Formula; Case; Functional; Remark; Vertical position with respect to the top non-H surface atom prior to adsorption [angstrom]
bare (001) surface of C54-TiSi₂; "Br atom (bonded to Ti, and to Ti of the surface; Br-Ti 2.87 Å, Br-surface Ti 2.71 Å; one of 2 alike) of intact adsorbed TiBr4, coverage = 0.64/nm2"; r²SCAN+rVV10; "the thin slab distorts; the surface is metastable, as it has a lower form; partly dissociated, with a bond stretched by over 18%"; 2.5
non-crystalline HfO₂ carrying 6.7 fluorine atoms per nm² of surface; "Cl atom (bonded to Ti; Cl-Ti 2.20 Å) of intact adsorbed TiCl4, coverage = 0.84/nm2"; r²SCAN+rVV10; "one small patch, and a learned potential made the glass; the surface is metastable, as it has a lower form; a bond of the surface opens"; 0.8